DFT results

At the B3LYP-D4/C-PCM with no outer waters level, aqueous [La(HPO4)(H2O)8]⁺ (capped square antiprismatic, singlet, ligand bound by 1 phosphoryl O, protonated at phosphoryl O; ligand, in any protonation state: phosphate) shows a bond length from La to the ligand's phosphoryl O of 2.531 Å, a min. La–water bond length of 2.649 Å and a length of the longest lanthanum–water bond of 2.724 Å.